Calculated properties

formula	space group	system	functional	remark	result
beta-trisilicon tetranitride	-	H_i defect, total spin moment of 1 μB in the 0 charge state and 0 μB in the -1 charge state, with a metastable structure in the 0 charge state	r2SCAN	one charge is never the lowest (negative U); such energies were too low in their lab check	vertical optical emission energy, conduction band to defect, charge 0 before capture 1.92 eV; vertical absorption energy for exciting a valence band electron to the defect at charge 0 3.07 eV
amorphous SiO2 after drying, with exposed, strained Si and a free OH coverage of 1.4 per nm²	-	reaction O-H* + Ru(tmm)(CO)3 → O-Ru(CO)3(tmm·H)* (Ru(tmm)(CO)3 = tricarbonyl(trimethylenemethane)ruthenium) at a full inhibitor layer of aniline (bound by aniline → C6H6N* + H*; 1.4 per nm²), 1.45 nm² surface unit cell, gas-phase pressure of 10 Pa	transition-state theory on ωB97M-V//r2SCAN+rVV10	not checked against measurements; a higher saddle may lie on the way; an unconfirmed saddle; one patch of a glass that a learned potential made; the product can fall back, so it assumes a further step that takes 1 s; the slab has a lower form; with estimated vibrations	log10 of the net rate per site in s⁻¹ at 150 °C, for this reaction in the absence of competing ones -9.7; log10 of the net rate per site in s⁻¹ at 250 °C, for this reaction in the absence of competing ones -8.2; log10 of the net rate per site in s⁻¹ at 350 °C, for this reaction in the absence of competing ones -8.5
wurtzite GaN	P63mc	Pt on Ga's site, net spin 3 μB at charge 0 and 2 μB at charge -1	DD-r2SCAN	-	configuration-coordinate difference ΔQ between the q = 0 and q = -1 equilibrium geometries 3.92 amu^½ Å; peak atomic displacement for the 0/-1 charge-state pair 0.25 angstrom
rutile TiO2 with 3 Ti replaced by Sn in a supercell of 8 formula units	-	one quasi-random cell, stress-free, space group Imm2, the ideal rutile cell's axes a ≤ b, single domain at 0 K and fixed strain	LDA	the same calculation in r2SCAN+rVV10 missed its lab check; functionals give different space groups; seems to include a switch that may be irreversible; the cell is polar, so this may be a frozen ferroelectric's response; undoped rutile TiO2 comes out much too soft	differential permittivity along b averaged over fields from −1 to +1 MV/cm 138; change in b-axis polarization from 0 to 1 MV/cm, for the stiffer sign of the field 4.53 μC cm⁻²; stored energy density at 1 MV/cm along the b axis for the stiffer field polarity 2.20 J/cm³; field-induced polarization at 1 MV/cm along b in the softer sense 19.78 μC cm⁻²; charged energy density for a b-axis field of 1 MV/cm with the dielectrically softer polarity 2.23 J/cm³
H-covered Si(001)-2×1 with rebonded SB steps	-	reaction H* + H* → H2(g) (recombinative desorption) at two neighbouring rebonded atoms at a step's foot (Si-H and Ge-H), 4.73 nm² cell	rev-vdW-DF2//r2SCAN+rVV10	r2SCAN+rVV10 missed its lab check on barriers	activation energy Ea 1.69 eV; reverse activation energy from the adsorbed products -0.10 eV; ΔE‡_overall, largest rise from any state to a subsequent one, desorption step included 1.87 eV
aqueous species VO3(OH)²⁻	-	tetrahedral, spin multiplicity 1	ωB97M-V/SMD//B3LYP-D4 with no outer waters	-	minimum Wiberg index of the V=O bonds 1.43; WBI_max(V=O) 1.46; WBI(V–OH) 0.64
CO on a free-standing WSe2 monolayer	-	non-dissociative adsorption, θ = 0.66 nm⁻²	ωB97M-V//r2SCAN+rVV10	not checked against measurements	ΔE_ads (negative means binding) -0.12 eV
In-Ga-O in the amorphous phase (In:Ga at. ratio 3:1)	-	In atom (bonded to 6 O at 2.08 to 2.37 Å) (the lower in coupling of 2 such), sample 3, generated by quenching, no defect introduced	LAK on r2SCAN geometries	such values missed their lab check, which had only other elements; a learned potential made the glass; the sign means little, as η is near 1	indium-115 quadrupolar coupling C_Q 145 MHz
TeO2F → TeO2 + F (gas phase)	-	-	CCSD(T)//ωB97X-D3(BJ)	not checked against measurements	energy required to break the bond at T = 0 K 2.33 eV
the aqueous conversion of [MoO2(C2H2O3)(OH)(H2O)]⁻ (distorted octahedral, singlet, ligand bound by 1 alcohol O and 1 carboxyl O) to [MoO3(C2H3O3)(H2O)]⁻ (octahedral, singlet, ligand bound by 1 alcohol OH and 1 carboxyl O, protonated at coordinated alcohol O)	-	balanced by liquid water; ligand, in any protonation state: glycolate	PBE0-D3(BJ)/SMD//B3LYP-D4 with no outer waters	not checked against measurements	standard Gibbs energy change at 25 °C 25.3 kJ mol⁻¹
gas-phase dissociation TeH(OEt) → Te(OEt) + H	-	-	CCSD(T)//ωB97X-D3(BJ)	not checked against measurements	energy required to break the bond at T = 0 K 2.64 eV
(001)-oriented ferroelectric BaTiO3 film (P4mm) sandwiched between short-circuited VN(001) electrodes	-	17 cation planes thick, ending in TiO2, rock-salt VN strained to fit the film, abrupt single-domain model, at the interface that the polarization points away from	r2SCAN+rVV10	not checked against measurements	number of contacts from film Ti to electrode V, normalized by interface area 25.4 per nm²; minimum distance between Ti in the film and V in the electrode 2.96 angstrom; average length of interfacial contacts between Ti atoms of the film and V atoms of the electrode 2.96 angstrom
bare NiSi(010), in the setting Pnma, whose b is the shortest axis	-	surface Ni atom (bonded to 4 Si, and to C and Ga of the adsorbate; 0.5 Å above the adsorbate-free surface's top heavy atom) beside intact adsorbed GaMe3, coverage 0.89 per nm²	r2SCAN ΔSCF on r2SCAN+rVV10 geometries	its lab check passed, but had no case like this; the thin slab distorts; the surface is metastable, as it has a lower form; at best metastable, as a reacted form is lower	nickel 2p3/2 core-electron binding energy shift (ΔCEBE) from the same level in the substrate -0.68 eV; initial-state contribution to the Ni 2p3/2 core-level shift relative to the substrate peak -0.60 eV; final-state contribution to the Ni 2p3/2 core-level shift relative to the substrate peak -0.08 eV
In-Zn-O in the amorphous phase (In:Zn at. ratio 1:3)	-	O atom (bonded to 1 In and 2 Zn; 3.77 Å from the defect) at an O vacancy (charge 0; the missing O was bonded to 2 In and 2 Zn; nearest metals Zn at 1.5 Å, In at 1.9 Å, In at 2.4 Å, Zn at 2.6 Å and Zn at 3.0 Å)	r2SCAN	such values missed their lab check; a learned potential made the glass; it may ionize in a larger cell; includes a lasting rearrangement of the glass	¹⁷O C_Q 3.58 MHz; ηQ 0.39
amorphous InGaZnO4 of low density (5.53 g/cm³)	-	O atom (bonded to 1 In, 1 Ga and 1 Zn; 2.57 Å from the defect) at an O vacancy holding two H (charge 0; as two H on metals; the missing O was bonded to 3 In and 1 Ga; nearest metals Ga at 1.9 Å, In at 2.3 Å, In at 2.4 Å, In at 2.8 Å and In at 3.6 Å)	r2SCAN	not checked against measurements; a learned potential made the glass; includes a lasting rearrangement of the glass; with the core hole its sign may differ	ΔEB(O 1s, initial state) with respect to the pristine-film O average -0.37 eV; change in the atom's initial-state O 1s binding energy on introducing the defect 0.06 eV
isolated neutral Ne–Cl atom pair	-	energetically most favorable electronic state identified	scalar-relativistic r2SCAN	-	highest occupied molecular orbital energy at a separation of 0.9 Å -3.49 eV; highest occupied molecular orbital energy at a separation of 1 Å -3.31 eV; highest occupied molecular orbital energy at a separation of 1.1 Å -3.20 eV; highest occupied molecular orbital energy at a separation of 1.2 Å -3.20 eV; highest occupied molecular orbital energy at a separation of 1.3 Å -3.45 eV; highest occupied molecular orbital energy at a separation of 1.4 Å -4.16 eV
freestanding ZrO2 membrane with (100) faces and 6 cation layers, derived from the polar oIII polymorph (Pca2_1)	-	polar axis along c, under -1.5% biaxial strain, clean surfaces	PBEsol on r2SCAN+rVV10 geometries	not checked against measurements	γ_surf (mean of both faces, relative to the equally strained crystal) 1.48 J/m2; energy above the unstrained bulk P21/c phase 449.7 meV per cation; total energy of the uncleaved crystal at matching strain relative to that of undeformed monoclinic bulk (space group P21/c) 65.0 meV per cation; magnitude of the vacuum-level offset between the two faces 0.00 eV
gas-phase oxidative addition MoCp2 + CH4 → MoH(CH3)Cp2	-	-	ωB97X-D3(BJ)	-	ΔS‡(298 K, 1 bar) from separated reactants on the triplet surface -135.6 J/(mol K); zero-point correction to the triplet barrier height measured from the separated reactants -1.8 kJ mol⁻¹
wurtzite CoO(0001) with 5.7 bridging OH per nm² (a model of cobalt's native oxide)	-	reaction O-H* + HfCp(OMe)3 → O-Hf(C5H5)(OMe)2* + MeOH (HfCp(OMe)3 = (cyclopentadienyl)trimethoxohafnium), 1.40 nm² cell	HSE06-D3(BJ)//r2SCAN+rVV10	r2SCAN+rVV10 missed its lab check on barriers; includes a rearrangement of the surface	Ea from the adsorbed state 0.35 eV
Zn-substituted polar orthorhombic ZrO2 with Zn on 3.12% of cation sites and 1.56% of the O sites vacant to compensate it	-	(111) layer biaxially strained by 0%, one Zr31ZnO63 quasirandom cell, no configurational averaging	r2SCAN	not checked against measurements	calculated energy gap (counting any defect levels) 3.93 eV
gaseous PtS2⁻	-	doublet, anion of: platinum disulfide	ωB97X-D3(BJ)	-	harmonic vibrational frequency of mode 2 of 4 (ascending order) 86 cm^-1; harmonic vibrational frequency of mode 3 of 4 (ascending order) 404 cm^-1; harmonic vibrational frequency of mode 4 of 4 (ascending order) 472 cm^-1
[Cu(NH3)3(OH)]+ (solvent: water)	-	square planar, doublet	B3LYP-D4/C-PCM with no outer waters	-	d(Cu–NH3) 2.046 angstrom; Cu–O distance to the hydroxido ligand 1.917 angstrom
AlN (wurtzite), Ga content 8.33% of cation sites	-	zero stress, one Al44Ga4N48 special quasirandom structure (SQS), single-domain	HSE06	not checked against measurements	elastic modulus C11 403 GPa; elastic modulus C12 140 GPa; elastic modulus C13 108 GPa; elastic modulus C33 386 GPa; elastic modulus C44 120 GPa
the gas-phase dissociative electron attachment e⁻ + Si(O)H(OH) → SiH(OH)⁻ + O	-	-	B2GP-PLYP-D3(BJ)//ωB97X-D3(BJ)	not checked against measurements	0 K thermochemical limit for the reaction 6.04 eV